Relaxed structures from a DFT study of the hcp Ru(0001) / 4 atomic planes of hcp Ti(0001) / CsCl-type RuAl(110) junction

They can include metastable forms and reference structures, such as a clean host or a free molecule. Learned potentials proposed many of the starting structures, and made any amorphous part.

The stack (Al30Ru90Ti40), relaxed in r2SCAN under constraints:
160
Lattice="5.274 0 0 0 14.3435 0 0 0 42" pbc="T T F"
Ru 0 1.585 6.5
Ru 2.637 1.585 6.5
Ru 1.318 3.976 6.5
Ru 3.955 3.976 6.5
Ru 0 6.366 6.5
Ru 2.637 6.366 6.5
Ru 1.318 8.757 6.5
Ru 3.955 8.757 6.5
Ru 0 11.148 6.5
Ru 2.637 11.148 6.5
Ru 1.318 13.538 6.5
Ru 3.955 13.538 6.5
Ru 0 0.008 8.634
Ru 2.637 0.008 8.634
Ru 1.318 2.399 8.634
Ru 3.955 2.399 8.634
Ru 0 4.79 8.634
Ru 2.637 4.79 8.634
Ru 1.318 7.18 8.634
Ru 3.955 7.18 8.634
Ru 0 9.571 8.634
Ru 2.637 9.571 8.634
Ru 1.318 11.961 8.634
Ru 3.955 11.961 8.634
Ru 2.634 1.582 10.765
Ru 5.271 1.587 10.759
Ru 1.319 3.976 10.76
Ru 3.951 3.977 10.77
Ru 2.637 6.372 10.771
Ru 5.27 6.366 10.764
Ru 1.316 8.758 10.771
Ru 3.952 8.761 10.766
Ru 2.632 11.148 10.764
Ru 5.271 11.148 10.775
Ru 1.311 13.539 10.77
Ru 3.954 13.535 10.765
Ru 5.27 0.026 12.89
Ru 1.311 2.399 12.874
Ru 3.95 2.393 12.866
Ru 0.013 4.781 12.871
Ru 2.636 4.805 12.87
Ru 1.306 7.173 12.873
Ru 3.958 7.193 12.891
Ru 0.001 9.564 12.875
Ru 2.642 9.573 12.894
Ru 1.312 11.973 12.88
Ru 3.933 11.96 12.884
Ru 2.645 14.34 12.867
Ru 2.586 1.515 15.045
Ru 1.416 3.938 15.046
Ru 3.988 3.954 15.02
Ru 2.551 11.117 15.043
Ru 5.225 11.133 15.025
Ru 1.352 13.579 15.049
Ru 5.23 1.632 15.054
Ru 5.206 6.27 15.054
Ru 2.597 6.407 15.055
Ru 1.368 8.681 15.055
Ru 4.004 8.793 15.08
Ru 4.039 13.458 15.078
Ti 0.604 0.963 17.23
Ti 3.213 2.49 17.15
Ti 0.457 3.929 17.191
Ti 3.184 5.324 17.154
Ti 0.636 6.863 17.222
Ti 3.211 8.175 17.25
Ti 0.635 9.679 17.176
Ti 0.661 12.464 17.165
Ti 3.168 13.979 17.218
Ti 3.382 11.069 17.269
Ti 2.256 1.055 19.515
Ti 4.832 2.467 19.491
Ti 2.197 3.907 19.499
Ti 4.819 5.36 19.49
Ti 2.235 6.778 19.515
Ti 4.854 8.261 19.523
Ti 2.217 9.615 19.514
Ti 4.963 11.088 19.525
Ti 2.218 12.525 19.504
Ti 4.891 13.893 19.517
Ti 0.618 1.086 21.789
Ti 3.228 2.487 21.825
Ti 0.541 3.922 21.795
Ti 3.155 5.347 21.815
Ti 0.591 6.793 21.804
Ti 0.622 9.633 21.849
Ti 3.31 11.073 21.789
Ti 3.302 13.95 21.813
Ti 3.266 8.202 21.902
Ti 0.701 12.513 21.904
Ti 2.282 0.952 24.106
Ti 4.816 2.497 24.125
Ti 2.07 3.787 24.104
Ti 4.645 5.352 24.094
Ti 2.178 6.786 24.071
Ti 4.897 11.039 24.065
Ti 2.487 12.521 24.141
Ti 5.068 14.019 24.102
Ti 4.909 8.174 24.181
Ti 2.18 9.713 24.165
Ru 0.89 1.776 26.125
Ru 2.812 4.247 26.25
Ru 4.476 6.57 26.205
Ru 0.89 8.933 26.223
Ru 2.58 11.282 26.232
Ru 4.227 13.641 26.243
Al 3.513 1.77 26.522
Al 0.145 4.158 26.497
Al 3.524 8.928 26.512
Al 1.624 13.711 26.505
Al 1.794 6.552 26.655
Al 5.26 11.332 26.65
Ru 2.62 0.569 28.526
Al 5.252 0.573 28.479
Al 1.793 2.957 28.479
Ru 4.428 2.959 28.518
Al 3.561 5.365 28.538
Al 0.038 7.738 28.519
Al 1.738 10.135 28.523
Al 3.492 12.509 28.531
Ru 0.906 5.333 28.561
Ru 2.67 7.762 28.581
Ru 4.382 10.11 28.574
Ru 0.869 12.542 28.567
Ru 0.889 1.765 30.623
Al 3.526 1.765 30.647
Ru 2.653 4.15 30.63
Ru 4.416 6.546 30.643
Ru 0.888 8.936 30.643
Ru 2.636 11.329 30.643
Ru 4.397 13.722 30.632
Al 0.01 4.146 30.665
Al 1.776 6.543 30.672
Al 3.527 8.938 30.69
Al 0.001 11.328 30.67
Al 1.765 13.727 30.668
Al 0.009 0.57 32.749
Ru 2.646 0.57 32.749
Al 1.767 2.96 32.749
Ru 4.404 2.96 32.749
Ru 0.888 5.351 32.749
Al 3.525 5.351 32.749
Al 0.009 7.741 32.749
Ru 2.646 7.741 32.749
Al 1.767 10.132 32.749
Ru 4.404 10.132 32.749
Ru 0.888 12.522 32.749
Al 3.525 12.522 32.749
Ru 0.888 1.765 34.858
Al 3.525 1.765 34.858
Al 0.009 4.155 34.858
Ru 2.646 4.155 34.858
Al 1.767 6.546 34.858
Ru 4.404 6.546 34.858
Ru 0.888 8.937 34.858
Al 3.525 8.937 34.858
Al 0.009 11.327 34.858
Ru 2.646 11.327 34.858
Al 1.767 13.718 34.858
Ru 4.404 13.718 34.858

The stack (Al30Ru90Ti40), relaxed in r2SCAN under constraints:
160
Lattice="5.274 0 0 0 14.3435 0 0 0 42" pbc="T T F"
Ru 0 1.585 6.5
Ru 2.637 1.585 6.5
Ru 1.318 3.976 6.5
Ru 3.955 3.976 6.5
Ru 0 6.366 6.5
Ru 2.637 6.366 6.5
Ru 1.318 8.757 6.5
Ru 3.955 8.757 6.5
Ru 0 11.148 6.5
Ru 2.637 11.148 6.5
Ru 1.318 13.538 6.5
Ru 3.955 13.538 6.5
Ru 0 0.008 8.634
Ru 2.637 0.008 8.634
Ru 1.318 2.399 8.634
Ru 3.955 2.399 8.634
Ru 0 4.79 8.634
Ru 2.637 4.79 8.634
Ru 1.318 7.18 8.634
Ru 3.955 7.18 8.634
Ru 0 9.571 8.634
Ru 2.637 9.571 8.634
Ru 1.318 11.961 8.634
Ru 3.955 11.961 8.634
Ru 2.635 1.583 10.764
Ru 5.267 1.588 10.77
Ru 1.315 3.972 10.767
Ru 3.952 3.978 10.761
Ru -0.001 6.367 10.761
Ru 2.632 6.368 10.771
Ru 1.318 8.762 10.77
Ru 3.951 8.756 10.763
Ru 5.271 11.148 10.77
Ru 2.634 11.152 10.765
Ru 1.313 13.538 10.764
Ru 3.953 13.538 10.775
Ru 2.616 0.006 12.881
Ru 5.268 0.023 12.879
Ru 1.325 2.387 12.871
Ru 3.952 2.415 12.891
Ru 2.631 4.787 12.869
Ru 5.264 4.789 12.874
Ru 1.318 7.198 12.87
Ru 3.967 7.172 12.874
Ru 2.64 9.583 12.889
Ru 5.264 9.564 12.873
Ru 1.325 11.961 12.891
Ru 3.956 11.957 12.875
Ru 1.27 3.915 15.045
Ru 0.1 6.323 15.042
Ru 2.667 6.354 15.025
Ru 1.228 13.501 15.038
Ru 3.909 13.534 15.024
Ru 2.713 1.497 15.073
Ru 0.033 1.633 15.058
Ru 3.904 4.012 15.055
Ru 3.896 8.66 15.054
Ru 1.279 8.806 15.063
Ru 0.045 11.08 15.05
Ru 2.689 11.18 15.081
Ti 4.632 0.576 17.187
Ti 1.873 2.108 17.214
Ti 4.605 3.444 17.243
Ti 1.922 4.925 17.163
Ti 4.396 6.388 17.178
Ti 1.853 7.78 17.159
Ti 4.591 9.325 17.211
Ti 4.578 12.143 17.163
Ti 2.08 13.559 17.248
Ti 1.875 10.633 17.257
Ti 0.951 0.624 19.514
Ti 3.583 2.031 19.499
Ti 3.559 4.932 19.533
Ti 0.902 6.358 19.483
Ti 3.528 7.813 19.484
Ti 3.588 10.705 19.505
Ti 0.9 12.101 19.491
Ti 0.928 3.497 19.57
Ti 0.903 9.238 19.61
Ti 3.576 13.547 19.604
Ti 5.265 4.934 21.847
Ti 2.522 6.387 21.846
Ti 5.135 7.72 21.831
Ti 2.579 9.228 21.843
Ti 2.464 12.078 21.845
Ti 2.53 0.67 21.926
Ti 5.172 2.023 21.852
Ti 2.664 3.481 21.853
Ti 5.085 10.728 21.921
Ti 5.243 13.547 21.873
Ti 3.634 2.056 24.121
Ti 1.169 3.488 24.138
Ti 3.736 5.063 24.131
Ti 0.759 9.185 24.096
Ti 0.916 12.147 24.119
Ti 0.913 0.672 24.217
Ti 0.996 6.347 24.182
Ti 3.525 7.887 24.163
Ti 3.346 10.67 24.187
Ti 3.645 13.484 24.191
Ru 1.328 2.272 26.246
Ru 4.914 7.064 26.165
Ru 2.988 4.594 26.279
Ru 1.575 9.537 26.256
Ru 3.227 11.902 26.268
Ru 4.919 14.25 26.254
Al 0.379 4.679 26.535
Al 4.179 9.471 26.547
Al 2.285 14.255 26.545
Al 2.294 7.07 26.57
Al 4.01 2.288 26.699
Al 0.544 11.847 26.694
Al 4.009 5.881 28.519
Al 0.554 8.268 28.519
Al 0.491 1.101 28.559
Ru 3.132 1.076 28.62
Al 2.244 3.475 28.577
Ru 4.898 3.507 28.603
Ru 1.375 5.879 28.558
Ru 3.184 8.271 28.567
Ru 4.934 10.64 28.606
Al 2.311 10.671 28.565
Al 4.068 13.048 28.562
Ru 1.423 13.074 28.612
Ru 1.388 2.293 30.682
Al 4.028 2.295 30.711
Al 0.519 4.693 30.705
Ru 3.151 4.688 30.67
Al 2.277 7.073 30.686
Ru 4.915 7.074 30.662
Ru 1.408 9.461 30.672
Al 4.04 9.456 30.709
Al 0.529 11.854 30.709
Ru 3.167 11.853 30.681
Al 2.277 14.244 30.73
Ru 4.916 14.246 30.683
Al 0.52 1.097 32.788
Ru 3.157 1.097 32.788
Al 2.278 3.488 32.788
Ru 4.915 3.488 32.788
Ru 1.399 5.879 32.788
Al 4.036 5.879 32.788
Al 0.52 8.269 32.788
Ru 3.157 8.269 32.788
Al 2.278 10.66 32.788
Ru 4.915 10.66 32.788
Ru 1.399 13.05 32.788
Al 4.036 13.05 32.788
Ru 1.399 2.293 34.897
Al 4.036 2.293 34.897
Al 0.52 4.683 34.897
Ru 3.157 4.683 34.897
Al 2.278 7.074 34.897
Ru 4.915 7.074 34.897
Ru 1.399 9.464 34.897
Al 4.036 9.464 34.897
Al 0.52 11.855 34.897
Ru 3.157 11.855 34.897
Al 2.278 14.246 34.897
Ru 4.915 14.246 34.897

The stack (Al30Ru90Ti40), relaxed in r2SCAN under constraints:
160
Lattice="5.274 0 0 0 14.3435 0 0 0 42" pbc="T T F"
Ru 0 1.585 6.5
Ru 2.637 1.585 6.5
Ru 1.318 3.976 6.5
Ru 3.955 3.976 6.5
Ru 0 6.366 6.5
Ru 2.637 6.366 6.5
Ru 1.318 8.757 6.5
Ru 3.955 8.757 6.5
Ru 0 11.148 6.5
Ru 2.637 11.148 6.5
Ru 1.318 13.538 6.5
Ru 3.955 13.538 6.5
Ru 0 0.008 8.634
Ru 2.637 0.008 8.634
Ru 1.318 2.399 8.634
Ru 3.955 2.399 8.634
Ru 0 4.79 8.634
Ru 2.637 4.79 8.634
Ru 1.318 7.18 8.634
Ru 3.955 7.18 8.634
Ru 0 9.571 8.634
Ru 2.637 9.571 8.634
Ru 1.318 11.961 8.634
Ru 3.955 11.961 8.634
Ru 2.636 1.583 10.766
Ru 5.267 1.587 10.769
Ru 1.316 3.973 10.768
Ru 3.951 3.977 10.76
Ru 0 6.366 10.76
Ru 2.632 6.367 10.77
Ru 1.318 8.762 10.766
Ru 3.951 8.757 10.762
Ru 5.272 11.15 10.771
Ru 2.634 11.151 10.764
Ru 1.312 13.538 10.765
Ru 3.954 13.541 10.776
Ru 2.614 0.005 12.883
Ru 5.27 0.022 12.886
Ru 1.325 2.386 12.867
Ru 3.952 2.414 12.895
Ru 2.63 4.788 12.869
Ru 5.261 4.788 12.874
Ru 1.318 7.2 12.871
Ru 3.968 7.172 12.866
Ru 2.639 9.579 12.887
Ru 5.265 9.564 12.867
Ru 1.327 11.961 12.89
Ru 3.956 11.96 12.874
Ru 1.267 3.92 15.04
Ru 0.1 6.319 15.046
Ru 2.671 6.366 15.022
Ru 0.042 11.084 15.044
Ru 3.907 13.538 15.03
Ru 2.708 1.498 15.08
Ru 0.036 1.636 15.061
Ru 3.901 4.007 15.054
Ru 3.898 8.664 15.056
Ru 1.28 8.808 15.06
Ru 2.701 11.162 15.072
Ru 1.228 13.486 15.054
Ti 1.921 4.985 17.129
Ti 4.571 12.196 17.149
Ti 4.624 0.639 17.185
Ti 1.905 2.162 17.217
Ti 4.414 6.451 17.181
Ti 1.856 7.833 17.161
Ti 4.553 9.382 17.203
Ti 1.84 10.72 17.241
Ti 4.613 3.491 17.25
Ti 2.062 13.628 17.268
Ti 0.861 0.72 19.527
Ti 3.581 2.083 19.52
Ti 0.95 3.58 19.515
Ti 3.518 4.993 19.488
Ti 0.892 6.405 19.489
Ti 3.517 7.862 19.486
Ti 0.915 9.297 19.532
Ti 3.48 10.784 19.522
Ti 0.868 12.136 19.509
Ti 3.614 13.632 19.532
Ti 1.93 2.136 21.834
Ti 4.629 3.571 21.825
Ti 1.98 4.983 21.845
Ti 4.587 6.44 21.84
Ti 1.901 7.821 21.804
Ti 4.489 9.307 21.797
Ti 4.491 12.196 21.825
Ti 1.892 13.611 21.819
Ti 4.56 0.711 21.947
Ti 1.85 10.748 21.949
Ti 0.349 2.166 24.115
Ti 3.159 3.569 24.137
Ti 0.242 7.987 24.134
Ti 2.733 9.247 24.138
Ti 2.906 12.263 24.107
Ti 2.877 0.75 24.218
Ti 0.452 5.153 24.154
Ti 2.987 6.426 24.166
Ti 0.013 10.737 24.187
Ti 0.36 13.547 24.2
Ru 3.337 2.333 26.245
Ru 1.64 7.122 26.161
Ru 5 4.648 26.291
Ru 3.587 9.599 26.275
Ru 5.23 11.964 26.28
Ru 1.644 14.314 26.261
Al 2.392 4.745 26.542
Al 0.914 9.536 26.539
Al 4.28 14.314 26.547
Al 4.3 7.129 26.557
Al 0.744 2.344 26.697
Al 2.552 11.91 26.686
Al 0.743 5.944 28.522
Al 2.558 8.328 28.519
Ru 5.137 1.138 28.621
Al 2.497 1.163 28.559
Al 4.248 3.536 28.58
Ru 1.63 3.567 28.602
Ru 3.382 5.943 28.555
Ru 5.19 8.332 28.562
Ru 1.667 10.702 28.605
Al 4.318 10.735 28.568
Al 0.797 13.109 28.563
Ru 3.426 13.134 28.613
Al 0.759 2.357 30.711
Ru 3.392 2.355 30.682
Al 2.524 4.756 30.704
Ru 5.155 4.75 30.67
Ru 1.646 7.137 30.662
Al 4.283 7.136 30.685
Al 0.771 9.517 30.707
Ru 3.413 9.523 30.671
Al 2.534 11.916 30.708
Ru 5.172 11.915 30.682
Ru 1.646 14.308 30.683
Al 4.281 14.306 30.73
Al 2.525 1.159 32.788
Ru 5.162 1.159 32.788
Ru 1.646 3.55 32.788
Al 4.283 3.55 32.788
Al 0.767 5.94 32.788
Ru 3.404 5.94 32.788
Al 2.525 8.331 32.788
Ru 5.162 8.331 32.788
Ru 1.646 10.722 32.788
Al 4.283 10.722 32.788
Al 0.767 13.112 32.788
Ru 3.404 13.112 32.788
Al 0.767 2.354 34.897
Ru 3.404 2.354 34.897
Al 2.525 4.745 34.897
Ru 5.162 4.745 34.897
Ru 1.646 7.136 34.897
Al 4.283 7.136 34.897
Al 0.767 9.526 34.897
Ru 3.404 9.526 34.897
Al 2.525 11.917 34.897
Ru 5.162 11.917 34.897
Ru 1.646 14.307 34.897
Al 4.283 14.307 34.897

The stack (Al30Ru90Ti40), relaxed in r2SCAN under constraints:
160
Lattice="5.274 0 0 0 14.3435 0 0 0 42" pbc="T T F"
Ru 0 1.585 6.5
Ru 2.637 1.585 6.5
Ru 1.318 3.976 6.5
Ru 3.955 3.976 6.5
Ru 0 6.366 6.5
Ru 2.637 6.366 6.5
Ru 1.318 8.757 6.5
Ru 3.955 8.757 6.5
Ru 0 11.148 6.5
Ru 2.637 11.148 6.5
Ru 1.318 13.538 6.5
Ru 3.955 13.538 6.5
Ru 0 0.008 8.634
Ru 2.637 0.008 8.634
Ru 1.318 2.399 8.634
Ru 3.955 2.399 8.634
Ru 0 4.79 8.634
Ru 2.637 4.79 8.634
Ru 1.318 7.18 8.634
Ru 3.955 7.18 8.634
Ru 0 9.571 8.634
Ru 2.637 9.571 8.634
Ru 1.318 11.961 8.634
Ru 3.955 11.961 8.634
Ru 2.635 1.584 10.768
Ru 5.268 1.589 10.768
Ru 1.316 3.975 10.772
Ru 3.951 3.977 10.762
Ru 0 6.365 10.762
Ru 2.63 6.367 10.77
Ru 1.318 8.76 10.763
Ru 3.952 8.755 10.763
Ru 2.636 11.151 10.761
Ru 5.271 11.15 10.77
Ru 1.313 13.538 10.765
Ru 3.955 13.542 10.775
Ru 0 0.025 12.889
Ru 2.618 0.003 12.878
Ru 1.322 2.389 12.872
Ru 3.955 2.409 12.897
Ru 2.63 4.796 12.873
Ru 5.256 4.788 12.88
Ru 1.316 7.199 12.88
Ru 3.967 7.169 12.868
Ru 2.637 9.578 12.88
Ru 5.268 9.565 12.864
Ru 1.331 11.957 12.883
Ru 3.956 11.967 12.872
Ru 1.268 3.94 15.033
Ru 3.883 3.977 15.05
Ru 2.671 6.384 15.032
Ru 3.903 8.671 15.048
Ru 0.041 11.101 15.031
Ru 3.912 13.558 15.038
Ru 2.698 1.497 15.067
Ru 0.036 1.637 15.072
Ru 0.097 6.303 15.065
Ru 1.28 8.811 15.053
Ru 2.716 11.139 15.065
Ru 1.231 13.467 15.055
Ti 1.958 5.107 17.149
Ti 4.564 12.338 17.142
Ti 4.608 0.797 17.233
Ti 1.945 2.325 17.198
Ti 4.432 6.607 17.204
Ti 1.885 7.957 17.181
Ti 4.555 9.497 17.172
Ti 1.818 10.884 17.237
Ti 2.051 13.81 17.246
Ti 4.674 3.671 17.261
Ti 0.966 0.874 19.508
Ti 3.554 2.261 19.511
Ti 3.526 5.14 19.498
Ti 0.926 6.57 19.478
Ti 3.509 8.047 19.507
Ti 0.913 9.403 19.517
Ti 3.622 10.919 19.476
Ti 0.895 12.332 19.496
Ti 0.943 3.709 19.554
Ti 3.62 13.722 19.554
Ti 4.613 0.893 21.816
Ti 1.947 2.274 21.849
Ti 4.491 3.726 21.822
Ti 1.853 5.172 21.82
Ti 4.595 6.6 21.78
Ti 4.57 9.447 21.813
Ti 2.025 10.876 21.767
Ti 1.976 13.754 21.809
Ti 1.939 7.993 21.883
Ti 4.658 12.294 21.895
Ti 0.988 0.75 24.118
Ti 3.522 2.299 24.141
Ti 0.776 3.59 24.104
Ti 3.34 5.164 24.096
Ti 0.863 6.59 24.072
Ti 0.858 9.515 24.15
Ti 3.572 10.823 24.061
Ti 1.169 12.315 24.13
Ti 3.756 13.81 24.091
Ti 3.596 7.977 24.158
Ru 4.87 1.59 26.133
Ru 1.521 4.061 26.248
Ru 3.184 6.383 26.202
Ru 4.865 8.744 26.208
Ru 1.285 11.095 26.226
Ru 2.933 13.459 26.239
Al 2.215 1.582 26.528
Al 4.13 3.974 26.495
Al 2.228 8.743 26.496
Al 0.333 13.524 26.504
Al 3.97 11.149 26.64
Al 0.503 6.367 26.656
Ru 1.324 0.383 28.528
Al 3.956 0.386 28.478
Al 0.499 2.773 28.478
Ru 3.133 2.775 28.518
Al 2.267 5.181 28.535
Al 4.019 7.553 28.514
Al 0.443 9.949 28.515
Al 2.197 12.323 28.526
Ru 4.886 5.149 28.561
Ru 1.378 7.58 28.576
Ru 3.088 9.924 28.565
Ru 4.848 12.356 28.563
Al 2.232 1.581 30.645
Ru 4.868 1.58 30.62
Ru 1.358 3.967 30.627
Ru 3.121 6.362 30.639
Ru 4.868 8.752 30.639
Ru 1.34 11.143 30.638
Ru 3.101 13.536 30.629
Al 3.99 3.961 30.663
Al 0.482 6.36 30.668
Al 2.233 8.754 30.686
Al 3.978 11.143 30.664
Al 0.468 13.541 30.666
Ru 1.35 0.386 32.745
Al 3.987 0.386 32.745
Al 0.471 2.776 32.745
Ru 3.108 2.776 32.745
Al 2.229 5.167 32.745
Ru 4.866 5.167 32.745
Ru 1.35 7.557 32.745
Al 3.987 7.557 32.745
Al 0.471 9.948 32.745
Ru 3.108 9.948 32.745
Al 2.229 12.338 32.745
Ru 4.866 12.338 32.745
Al 2.229 1.581 34.854
Ru 4.866 1.581 34.854
Ru 1.35 3.971 34.854
Al 3.987 3.971 34.854
Al 0.471 6.362 34.854
Ru 3.108 6.362 34.854
Al 2.229 8.753 34.854
Ru 4.866 8.753 34.854
Ru 1.35 11.143 34.854
Al 3.987 11.143 34.854
Al 0.471 13.534 34.854
Ru 3.108 13.534 34.854

One of the parted halves (Ru60), relaxed in r2SCAN with the first 24 atoms held:
60
Lattice="5.274 0 0 0 14.3435 0 0 0 42" pbc="T T F"
Ru 0 1.585 6.5
Ru 2.637 1.585 6.5
Ru 1.318 3.976 6.5
Ru 3.955 3.976 6.5
Ru 0 6.366 6.5
Ru 2.637 6.366 6.5
Ru 1.318 8.757 6.5
Ru 3.955 8.757 6.5
Ru 0 11.148 6.5
Ru 2.637 11.148 6.5
Ru 1.318 13.538 6.5
Ru 3.955 13.538 6.5
Ru 0 0.008 8.634
Ru 2.637 0.008 8.634
Ru 1.318 2.399 8.634
Ru 3.955 2.399 8.634
Ru 0 4.79 8.634
Ru 2.637 4.79 8.634
Ru 1.318 7.18 8.634
Ru 3.955 7.18 8.634
Ru 0 9.571 8.634
Ru 2.637 9.571 8.634
Ru 1.318 11.961 8.634
Ru 3.955 11.961 8.634
Ru 2.634 1.584 10.768
Ru 5.271 1.584 10.768
Ru 1.315 3.975 10.768
Ru 3.952 3.975 10.768
Ru 2.634 6.365 10.768
Ru 5.271 6.365 10.768
Ru 1.316 8.756 10.768
Ru 3.952 8.756 10.768
Ru 2.634 11.146 10.768
Ru 5.271 11.147 10.768
Ru 1.315 13.537 10.768
Ru 3.953 13.537 10.768
Ru 0 0.006 12.919
Ru 2.637 0.005 12.919
Ru 1.318 2.396 12.918
Ru 3.955 2.395 12.919
Ru 0 4.786 12.919
Ru 2.637 4.786 12.919
Ru 1.318 7.176 12.919
Ru 3.955 7.177 12.918
Ru 0 9.568 12.919
Ru 2.637 9.567 12.919
Ru 1.319 11.957 12.918
Ru 3.956 11.958 12.918
Ru 2.635 1.567 14.973
Ru 5.273 1.569 14.973
Ru 1.317 3.959 14.973
Ru 3.953 3.958 14.972
Ru 2.635 6.349 14.973
Ru 5.272 6.349 14.973
Ru 1.317 8.739 14.973
Ru 3.954 8.739 14.973
Ru 2.636 11.13 14.973
Ru 5.273 11.13 14.973
Ru 1.317 13.519 14.972
Ru 3.954 13.521 14.973

One of the parted halves (Al30Ru30Ti40), relaxed in r2SCAN with the first 24 atoms held:
100
Lattice="5.274 0 0 0 14.3435 0 0 0 42" pbc="T T F"
Al 0.009 0.57 32.749
Ru 2.646 0.57 32.749
Al 1.767 2.96 32.749
Ru 4.404 2.96 32.749
Ru 0.888 5.351 32.749
Al 3.525 5.351 32.749
Al 0.009 7.741 32.749
Ru 2.646 7.741 32.749
Al 1.767 10.132 32.749
Ru 4.404 10.132 32.749
Ru 0.888 12.522 32.749
Al 3.525 12.522 32.749
Ru 0.888 1.765 34.858
Al 3.525 1.765 34.858
Al 0.009 4.155 34.858
Ru 2.646 4.155 34.858
Al 1.767 6.546 34.858
Ru 4.404 6.546 34.858
Ru 0.888 8.937 34.858
Al 3.525 8.937 34.858
Al 0.009 11.327 34.858
Ru 2.646 11.327 34.858
Al 1.767 13.718 34.858
Ru 4.404 13.718 34.858
Ti 3.166 2.488 17.297
Ti 0.538 3.909 17.293
Ti 0.514 6.779 17.298
Ti 3.15 8.207 17.259
Ti 0.554 9.619 17.344
Ti 0.551 12.525 17.307
Ti 3.202 13.94 17.307
Ti 0.547 1.035 17.37
Ti 3.181 5.329 17.384
Ti 3.204 11.066 17.352
Ti 2.154 6.816 19.443
Ti 4.76 8.193 19.445
Ti 2.241 1.027 19.458
Ti 4.8 2.498 19.455
Ti 2.149 3.867 19.484
Ti 4.865 5.335 19.474
Ti 2.216 9.615 19.47
Ti 4.883 11.086 19.461
Ti 2.189 12.519 19.453
Ti 4.83 13.915 19.483
Ti 0.624 1.092 21.821
Ti 0.515 3.919 21.847
Ti 3.157 5.349 21.818
Ti 0.575 6.789 21.843
Ti 0.621 9.606 21.842
Ti 3.28 11.076 21.82
Ti 3.286 13.934 21.841
Ti 3.24 2.466 21.854
Ti 3.279 8.215 21.901
Ti 0.721 12.511 21.909
Ti 4.901 11.028 24.043
Ti 2.281 0.948 24.106
Ti 4.827 2.479 24.14
Ti 2.08 3.793 24.094
Ti 4.638 5.347 24.103
Ti 2.19 6.784 24.058
Ti 5.072 14.005 24.092
Ti 4.913 8.172 24.185
Ti 2.17 9.703 24.163
Ti 2.489 12.517 24.162
Ru 0.885 1.779 26.139
Ru 2.806 4.241 26.249
Ru 4.467 6.572 26.211
Ru 0.89 8.933 26.224
Ru 2.581 11.281 26.239
Ru 4.231 13.647 26.242
Al 3.508 1.768 26.53
Al 0.139 4.158 26.505
Al 3.523 8.929 26.513
Al 1.63 13.718 26.511
Al 1.787 6.55 26.649
Al 5.26 11.334 26.641
Ru 2.62 0.569 28.533
Al 5.251 0.573 28.481
Al 1.79 2.959 28.481
Ru 4.425 2.959 28.524
Al 3.558 5.365 28.537
Al 0.035 7.739 28.52
Al 1.738 10.135 28.525
Al 3.492 12.51 28.53
Ru 0.904 5.336 28.563
Ru 2.667 7.761 28.579
Ru 4.383 10.112 28.572
Ru 0.868 12.541 28.565
Ru 0.889 1.765 30.624
Al 3.526 1.766 30.65
Ru 2.651 4.151 30.631
Ru 4.414 6.546 30.642
Ru 0.888 8.936 30.644
Ru 2.637 11.329 30.643
Ru 4.396 13.721 30.633
Al 0.01 4.146 30.666
Al 1.775 6.544 30.672
Al 3.526 8.938 30.688
Al 0.001 11.328 30.669
Al 1.763 13.725 30.669

One of the parted halves (Al30Ru30Ti40, net moment 12.7 μB), relaxed in r2SCAN with the first 24 atoms held:
100
Lattice="5.274 0 0 0 14.3435 0 0 0 42" pbc="T T F"
Al 0.009 0.57 32.749
Ru 2.646 0.57 32.749
Al 1.767 2.96 32.749
Ru 4.404 2.96 32.749
Ru 0.888 5.351 32.749
Al 3.525 5.351 32.749
Al 0.009 7.741 32.749
Ru 2.646 7.741 32.749
Al 1.767 10.132 32.749
Ru 4.404 10.132 32.749
Ru 0.888 12.522 32.749
Al 3.525 12.522 32.749
Ru 0.888 1.765 34.858
Al 3.525 1.765 34.858
Al 0.009 4.155 34.858
Ru 2.646 4.155 34.858
Al 1.767 6.546 34.858
Ru 4.404 6.546 34.858
Ru 0.888 8.937 34.858
Al 3.525 8.937 34.858
Al 0.009 11.327 34.858
Ru 2.646 11.327 34.858
Al 1.767 13.718 34.858
Ru 4.404 13.718 34.858
Ti 0.534 6.785 17.238
Ti 3.185 8.214 17.233
Ti 0.558 1.034 17.279
Ti 3.186 2.486 17.256
Ti 0.556 3.91 17.251
Ti 3.18 5.335 17.281
Ti 0.566 9.633 17.265
Ti 3.204 11.075 17.267
Ti 0.57 12.526 17.26
Ti 3.214 13.943 17.256
Ti 2.216 1.033 19.436
Ti 4.816 2.486 19.439
Ti 4.832 5.347 19.434
Ti 2.156 6.804 19.425
Ti 4.784 8.208 19.434
Ti 2.201 9.631 19.443
Ti 4.859 11.086 19.437
Ti 2.196 12.515 19.439
Ti 2.166 3.893 19.46
Ti 4.833 13.932 19.461
Ti 0.611 1.095 21.826
Ti 3.22 2.469 21.847
Ti 0.498 3.932 21.835
Ti 3.147 5.352 21.821
Ti 0.549 6.788 21.836
Ti 0.608 9.616 21.843
Ti 3.264 11.076 21.822
Ti 3.275 13.94 21.836
Ti 3.256 8.226 21.899
Ti 0.701 12.517 21.908
Ti 4.89 11.037 24.05
Ti 2.277 0.952 24.107
Ti 4.81 2.491 24.134
Ti 2.062 3.794 24.091
Ti 4.623 5.349 24.105
Ti 2.173 6.788 24.058
Ti 5.062 14.014 24.096
Ti 4.9 8.177 24.182
Ti 2.162 9.709 24.167
Ti 2.477 12.524 24.158
Ru 0.881 1.781 26.136
Ru 2.805 4.243 26.244
Ru 4.466 6.575 26.211
Ru 0.886 8.934 26.225
Ru 2.577 11.284 26.238
Ru 4.227 13.646 26.245
Al 3.505 1.77 26.529
Al 0.138 4.16 26.502
Al 3.52 8.932 26.514
Al 1.624 13.72 26.511
Al 5.258 11.335 26.643
Al 1.787 6.551 26.65
Ru 2.617 0.571 28.532
Al 5.249 0.575 28.481
Al 1.789 2.96 28.479
Ru 4.424 2.961 28.522
Al 3.556 5.365 28.535
Al 0.034 7.74 28.52
Al 1.736 10.136 28.524
Al 3.489 12.511 28.53
Ru 0.902 5.336 28.563
Ru 2.666 7.762 28.579
Ru 4.381 10.113 28.573
Ru 0.866 12.542 28.566
Ru 0.888 1.766 30.623
Al 3.525 1.767 30.649
Ru 2.651 4.152 30.629
Ru 4.413 6.546 30.641
Ru 0.887 8.937 30.643
Ru 2.635 11.329 30.642
Ru 4.395 13.722 30.632
Al 0.009 4.147 30.666
Al 1.774 6.545 30.672
Al 3.525 8.939 30.689
Al 5.273 11.329 30.67
Al 1.762 13.726 30.67
